Simulation summary

OsO<sub>2</sub> (osmium dioxide) (P4<sub>2</sub>/mnm, No. 136), -1.5% biaxial strain in the (110) plane by PBEsol → out-of-plane strain normal to (110) 0.775 %